Calculated properties

Hf0.75Zr0.25O2 (polar orthorhombic Pca2₁) doped with Mg on 6.25% of the cation sublattice and charge-balanced by vacancies on 3.12% of O sites, fully relaxed, single Hf23Zr7Mg2O62 SQS by r2SCAN (remark: not checked against measurements) => ε∞ (mean) 4.64
gas-phase reaction between WOCl4 and HF yielding the addition product W(OH)Cl4F by ωB97X-D3(BJ) => Hirshfeld stockholder charge of the first reactant's tungsten atom 0.69 e, H–F bond length (reacting bond, second reactant) 0.93 Å, Mayer's bond order for the reacting hydrogen-fluorine bond in the second-listed reactant 0.97
diamond(100)-(2×1) with each dimer atom capped by one H, etch step (*C)2(*CH)CH + HF(g) → (*C)(*CH)CHF + *CH (HF breaking the C-C back bond), periodic slab with a lateral area of 1.01 nm² by r2SCAN+rVV10 => C-F distance at the transition state (a bond that the reaction forms) 1.97 Å, C-H distance at the transition state (a bond that the reaction forms) 1.11 Å, scissile F–H bond length in the transition structure 1.76 Å, TS bond distance of the C–C bond cleaved in the reaction 2.35 Å, lower limit on the imaginary-mode frequency νi at the saddle point 389 1/cm
HfO2 (Pca2₁) doped with Ti at 12.5% of the cation sublattice, uniform switching through the tetragonal structure, (001) film, ε_biax = -2%, one quasirandom Hf28Ti4O64 cell by r2SCAN (remark: not checked against measurements; the tetragonal structure is distorted) => ferroelectric switching barrier 91.2 meV per formula unit, E_reversed − E_initial (dopants fixed in place) 2.1 meV per formula unit, Psp (half the switching charge along c) 60.5 μC/cm²
Al2SiO5 on GaN(0001), Ga dangling bond (backed by three N) with added Cl (charge +2; at the interface at the Ga face (0001) of GaN; nearest its centre are Cl at 1.2 Å, Ga at 1.2 Å and O at 2.1 Å) in a stack by PBEsol on HSE06 geometries (remark: atoms' shifts narrowly missed their lab check; one small model of the interface; includes a wider rearrangement of the stack; atoms move off their sites) => initial-state Ga 2p binding energy shift due to the defect, for a single atom 1.2 Å from the defect centre 1.38 eV, initial-state O 1s binding energy shift due to the defect, for a single atom 2.1 Å from the defect centre 1.99 eV, initial-state N 1s binding energy shift due to the defect, for a single atom 2.4 Å from the defect centre 0.76 eV, mean initial-state N 1s core-electron binding energy shift (ΔCEBE) induced by the defect on 2 atoms lying 2.5 Å from its centre 0.79 eV, initial-state O 1s binding energy shift due to the defect, for a single atom 2.9 Å from the defect centre 0.76 eV, initial-state Ga 2p binding energy shift due to the defect, for a single atom 3.2 Å from the defect centre 0.69 eV
pristine (-111) facet of m-HfO2, surface Hf atom (bonded to 6 O, and to As of the adsorbate; 1.1 Å below the adsorbate-free surface's top heavy atom) beside intact adsorbed AsH3, surface coverage 0.76 nm⁻² by PBEsol ΔSCF on r2SCAN+rVV10 geometries (remark: its lab check passed, but had no case like this; its calibration, in a metal, may not carry over; less sure for a transition metal in a compound) => Hf 4f7/2 core-level binding energy (CLBE, from the surface's pre-adsorption vacuum level, aligned to one measured peak) 21.42 eV
reaction Ta(NH3)(Cp)* → Ta(Cp)* + NH3* on N-terminated ε-TaN(10-11) by harmonic transition-state theory on optB88-vdW//rev-vdW-DF2 (remark: the same calculation in rev-vdW-DF2 missed its lab check on barriers; the barrier may be far too high, as the path may not begin at the reactant's lowest pose) => log10 of the rate constant of the forward reaction in s⁻¹ at 200 °C 7.2, log10 of the rate constant of the forward reaction in s⁻¹ at 300 °C 8.5, log10 of the rate constant of the forward reaction in s⁻¹ at 400 °C 9.5, log10 of the reverse reaction rate per site in s⁻¹ at unit coverages and 300 °C 1.1
the reaction SiI2N(CH3)2* → SiIN(CH3)2* + I* on Si/Ti-terminated C54-TiSi2(131) (axes a < b < c) by rev-vdW-DF2 (remark: this method missed its lab check; an adsorbate has partly split; no saddle was found on the path) => maximum energy along the proposed reaction path, relative to the adsorbed reactant 0.00 eV
V2AlC (P63/mmc), MAX-phase structure, in shear on (10-10) along [-12-10], other stresses relaxed by PBEsol (remark: the same calculation in r2SCAN missed its lab check) => ideal shear strength (ISS) taken as the first peak in true stress 24.9 GPa
α-Al2O3(0001) bearing 15.3 bridging OH per nm² (hydroxylated), reaction O-WF5* + H2O → O-WF4(OH)* + HF (co-reactant's ligand exchange; following O-H* + WF6 → O-WF5* + HF; the grafted W is bonded to one O of the surface), periodic cell with a 1.37 nm² cross section by r2SCAN+rVV10 (remark: this method missed its lab check on barriers; other bonds change too) => ΔE‡_rev (adsorbed products → TS) 0.99 eV
atomic Br adsorbed on Sc/Si-terminated ScSi(010) (axes c < a < b) by detailed balance with unit sticking on rev-vdW-DF2 (remark: this method missed its lab check on binding energies) => log10 of the desorption rate constant in s⁻¹ at 200 °C -32.2, log10 of the desorption rate constant in s⁻¹ at 300 °C -24.1, log10 of the desorption rate constant in s⁻¹ at 400 °C -18.5
β-Si3N4(10-10) with 4.5 NH2 and 4.5 NH per nm², band of the N-H stretch of NH bonded to two Si (2 modes per cell) at the reacting site after the step N-H* + Hf(NMe2)4 → N-Hf(NMe2)3* + HNMe2, 1.3 nm² cell by PBEsol (remark: such values missed their lab check in r2SCAN+rVV10; the product may have lower forms) => harmonic vibrational frequency (intensity-weighted average) 3452 1/cm
α-cristobalite SiO2(101) surface with 4.9 single silanol groups per nm², band of the O-H stretch of hydrogen-bonded OH bonded to Mo (one mode per cell) at the reacting site after the step O-MoCl3(OH)* + H2O → O-MoCl2(OH)2* + HCl (earlier: MoCl5 binds at O-H and loses Cl as HCl, then H2O replaces the grafted group's Cl with OH, releasing HCl), lateral cell size 1.6 nm² by rev-vdW-DF2 (remark: the product may have lower forms) => average length of the stretching bonds 1.010 Å
m-Hf0.5Zr0.5O2 (001) slab in vacuum (P21/c, 6 cation layers), Hf and Zr in alternate planes, 2×1 cell, bare, doped with 1 Y for Hf and 1 interstitial H per 53 Å² cell, dopants in the outermost cation layer at the face with the lower vacuum level before doping by r2SCAN on r2SCAN+rVV10 geometries (remark: not checked against measurements) => solution energy, taking up bixbyite Y2O3 and H2O and giving off monoclinic HfO2 -1.591 eV per Y, doping-induced change in the vacuum-level step (face with the higher undoped vacuum level minus face with the lower) 0.72 eV
rock salt Zn0.67Mg0.33O with S on 2.08% of the anion sites, stress-free, one quasi-random Zn32Mg16O47S cell by LDA (remark: the same calculation in HSE06 missed its lab check) => calculated VBM–CBM gap (counting any defect levels) 1.65 eV
reaction Ru(dmpd)2* → Ru(dmpd)* + dmpd* on Ru(0001) precovered with 1.3 dmpd per nm², 1.59 nm² cell, dmpd: 2,4-dimethylpentadienyl by harmonic transition-state theory on RPBE//rev-vdW-DF2 (remark: any barrier to entering the layer is left out; the saddle is mainly another motion than the bond's breaking; may be too fast, as any rise to the separated fragments isn't counted) => log10 of the reactive sticking probability at 300 °C, assuming no blocking by the layer -31.4
zinc-blende ZnS, point defect I_S, best-case growth conditions for incorporation, μ_I = -1.06 eV and μ_S = -1.97 eV with the elemental standard states as zero by r2SCAN with HSE06 band edges (remark: not converged with the cell's size; not checked against measurements) => defect formation energy at the valence band maximum (q = +1) -1.12 eV, defect formation energy at the valence band maximum (q = -1) 5.99 eV, formation energy for EF in the middle of the band gap 0.57 eV
amorphous In-Zn oxide (In:Zn = 1:3), O atom (bonded to 1 In and 3 Zn; 3.03 Å from the defect) at interstitial H (charge +1; as a hydroxyl; nearest metals Zn at 2.4 Å, In at 2.5 Å, Zn at 2.5 Å, In at 2.6 Å and Zn at 3.0 Å) by r2SCAN (remark: not checked against measurements; a learned potential made the glass; without the cell's charged background, about 0.2 eV higher per unit of positive charge; with the core hole its sign may differ) => initial-state oxygen 1s core-electron binding energy minus its mean value in the film without defects 0.19 eV, initial-state O 1s core-level shift (CLS) from the same atom's binding energy in the pristine structure 0.09 eV
gaseous SiCl4(PMe3), name: tetrachloro(trimethylphosphine)silicon by G0W0@ωB97X-D3(BJ)//ωB97X-D3(BJ) => IE of occupied level 1, numbered from the top with degenerate levels merged 9.7 eV, IE of occupied level 2, numbered from the top with degenerate levels merged 10.5 eV, IE of occupied level 3, numbered from the top with degenerate levels merged 11.3 eV, IE of occupied level 4, numbered from the top with degenerate levels merged 12.1 eV, IE of occupied level 5, numbered from the top with degenerate levels merged 13.0 eV, IE of occupied level 6, numbered from the top with degenerate levels merged 13.8 eV
β-phase ZrF4(100) with a single added ZrF4 unit, reaction Zr* + 4 F* + 2 HBr(g) → ZrF2Br2(g) + 2 HF(g) at the added Zr atom (originally bonded to 6 F), lateral cell area of 1.54 nm² by RPBE//r2SCAN+rVV10 (remark: r2SCAN+rVV10 missed its lab check on which materials etch) => overall reaction energy, normalized per atom removed 0.26 eV
In-Ga-O in the amorphous phase (In:Ga at. ratio 1:2), H atom (neighbours Ga at 1.62 Å (which has 3 O), Ga at 1.79 Å (4 O); nearest O at 2.60 and 2.60 Å) at an O vacancy holding one H (charge -1; as H on metal; the missing O was bonded to 1 In and 3 Ga; nearest metals Ga at 1.4 Å, Ga at 2.0 Å, Ga at 2.3 Å, In at 3.1 Å and Ga at 3.3 Å) by r2SCAN (remark: such values missed their lab check, which had only other elements; a learned potential made the glass; metals trap two of the electrons, and in HSE06 such forms are almost never as stable as charge +1) => ²H NMR quadrupolar coupling parameter C_Q 0.094 MHz, ηQ 0.11
HfN (Fm-3m, cubic), substrate-free layer, 2.25 nm thick, parallel to the (100) plane, 10-layer slab at 300 K, current in the [011] direction, from site projections within atomic spheres by r2SCAN => G_layer/G_total (ballistic, layer 1 from the top, Hf/N) 9.4 %, G_layer/G_total (ballistic, layer 2 from the top, Hf/N) 11.2 %, G_layer/G_total (ballistic, layer 3 from the top, Hf/N) 9.4 %, G_layer/G_total (ballistic, layer 4 from the top, Hf/N) 10.2 %, G_layer/G_total (ballistic, layer 5 from the top, Hf/N) 9.8 %
hexagonal La2O3, point defect C_La, spin magnetic moments of 1 and 2 μB in charge states -2 and -3, respectively, metastable in charge state -3 by r2SCAN (remark: it has rearranged away from the named sites; one charge is never the lowest (negative U); the same atoms are lower as another defect) => mass-weighted displacement ΔQ between charge states -2 and -3 3.01 amu^½ Å, largest atomic displacement between the -2 and -3 charge states 0.26 Å
HfO2 (polar orthorhombic Pca2₁) doped with Mg on 6.25% of the cation sublattice and charge-balanced by vacancies on 3.12% of O sites, -2% biaxial strain relative to the polar phase's (111) plane, lowest-energy orientation for this phase, one Hf30Mg2O62 SQS cell by HSE06 on r2SCAN+rVV10 geometries (remark: not checked against measurements) => calculated VBM–CBM gap (counting any defect levels) 5.48 eV